Calculated properties

Ti3Ni20B6 [Fm-3m]
functional: r²SCAN
single-axis rms displacement u_rms (Ti, 0 K): 0.042 Å
single-axis rms displacement u_rms (Ni, 0 K): 0.038 Å
single-axis rms displacement u_rms (B, 0 K): 0.058 Å